{"compound": "La₂Ni₇", "space_group": "R-3m", "system": "(0001)-plane biaxial strain: +1%", "method": "PBEsol", "cell parameter a [Å]": 5.001, "lattice constant c [Å]": 36.03, "calculated density [g/cm³]": 8.793, "mean nearest-neighbor separation [Å]": 2.530, "shortest Ni nearest-neighbour distance [Å]": 2.422, "longest Ni bond length in the first coordination shell [Å]": 2.848, "observed": "unstrained La2Ni7 (Ce2Ni7 type, P63/mmc): density = 8.345 g/cm³ (single crystal, 293 K, X-ray density, single-crystal X-ray diffraction)"}
{"compound": "AgAl", "space_group": "R-3m", "system": "optimized from the CuPt prototype", "method": "PET-MAD-S 1.6 (machine-learned potential)", "cell volume per atom [Å3/atom]": 16.5}